Calculated properties

We ran r2SCAN+rVV10 on the reaction [C6H6N]* + Ru(tmm)(CO)3 → [C6H6N]Ru(tmm)(CO)2* + CO (Ru(tmm)(CO)3 = tricarbonyl(trimethylenemethane)ruthenium) at a full inhibitor layer of aniline (bound by aniline → C6H6N* + ½ H2; 3.0 per nm²) on Rh (111), bare (0.99 nm² cell) (remark: an unconfirmed saddle; r2SCAN+rVV10's magnetism here may be an artefact) and found that its reacting Ru-N distance at the transition state is 2.82 Å and its reacting Ru-C distance at the transition state is 2.59 Å.
We ran transition-state theory on HSE06-D3(BJ)//r2SCAN+rVV10 on the reaction [C4H9O3P]H* + MoO2Cl2 → [C4H9O3P]MoO2Cl* + HCl at a full inhibitor layer of butylphosphonic acid (bound by BuPO3H2 + OH* → PC4H10O3* + H2O; 1.4 per nm²), less one molecule per cell, on amorphous WO3 surface bearing 4.1 OH groups per square nanometer, a model of the native oxide on W metal (1.46 nm² cell, gas at 10 Pa) (remark: not checked against measurements; a chelated product may be lower; a lower path may exist; from a constrained structure, not a true saddle; one patch of a glass that a learned potential made; the products lie above the transition state; the separated products may be too high; with estimated vibrations) and found that its log10 of the net rate per site in s⁻¹, ignoring competing reactions (250 °C) is 1.2, its log10 of the net rate per site in s⁻¹, ignoring competing reactions (400 °C) is 0.9 and its log10 of the net rate per site in s⁻¹, ignoring competing reactions (550 °C) is 0.6.
When H2O adsorbed on a full inhibitor layer of butyl(dimethylamino)dimethylsilane (bound by SiMe2(nBu)(NMe2) + H* → SiC6H15* + C2H7N; 2.5 per nm²) on amorphous HfO2 with 6.7 OH/nm² (1.19 nm² cell, gas at 10 Pa) is calculated with transition-state theory on HSE06-D3(BJ)//r2SCAN+rVV10 (remark: r2SCAN+rVV10 missed its lab check on layers' densities and losses; one patch of a glass that a learned potential made), the log10 of the equilibrium fractional coverage by the intact molecule, ignoring reactions (250 °C) is -4.2.
We ran r2SCAN+rVV10 on bis(acetylacetonato)dicarbonylruthenium adsorbed on a full inhibitor layer of butanethiol (bound by BuSH → C4H9S* + ½ H2; 6.1 per nm²), less one molecule per cell, on Cu (111), bare (1.48 nm² cell) and found that its shortest distance from the molecule's O to an inhibitor's H is 2.43 Å, its height of the precursor's Ru above the undisturbed layer's top heavy atom is 2.9 Å and its net Bader charge of the adsorbed molecule is -0.01 e.
When bis(ethylbenzene)molybdenum adsorbed on OH-terminated a-MoO3 (4.1 OH/nm²) as a model for molybdenum native oxide (1.46 nm² cell) is calculated with r2SCAN+rVV10 (remark: not checked against measurements; one patch of a glass that a learned potential made), the molecular adsorption energy (negative if bound) is -2.71 eV.
We ran transition-state theory on optB88-vdW//r2SCAN+rVV10 on the reaction Al(iBu)3 → Al(iBu)2* + iBu* (Al(iBu)3 = triisobutylaluminium) at a full inhibitor layer of aniline (bound by aniline → C6H6N* + ½ H2; 2.7 per nm²) on W (110), bare (1.48 nm² cell, gas at 10 Pa) (remark: not checked against measurements; an unconfirmed saddle; with estimated vibrations) and found that its log10 of the rate constant of the reaction from the adsorbed state in s⁻¹ (250 °C) is -18.6.
When the reaction Ru(EtCp)2 → RuC14H17* + H* (Ru(EtCp)2 = bis(ethylcyclopentadienyl)ruthenium) at a full inhibitor layer of (dimethylamino)trimethylsilane (bound by SiMe3(NMe2) → SiC3H9* + C2H6N*; 0.7 per nm²) on dehydrated a-SiO2 (1.4 free OH nm⁻², strained and exposed Si) (1.45 nm² cell, gas at 10 Pa) is calculated with transition-state theory on ωB97M-V//r2SCAN+rVV10 (remark: not checked against measurements; an unconfirmed saddle; one patch of a glass that a learned potential made; the slab has a lower form; with estimated vibrations), the Arrhenius activation energy of the reaction from the adsorbed state (250 °C) is 2.22 eV, the log10 of the rate constant of the reaction from the adsorbed state in s⁻¹ (250 °C) is -10.4, the log10 of the reverse rate constant in s⁻¹ (250 °C) is -0.3 and the log10 of the forward rate per site in s⁻¹, ignoring the reverse reaction (250 °C) is -14.6.
When the reaction Mo(NtBu)2(NMe2)2 → Mo(NtBu)2(NMe2)* + NMe2* (Mo(NtBu)2(NMe2)2 = bis(tert-butylimido)bis(dimethylamido)molybdenum) on Co (0001), bare (1.47 nm² cell) is calculated with r2SCAN+rVV10 (remark: not checked against measurements), the reaction energy (from the separated reactants to the adsorbed products) is -3.67 eV.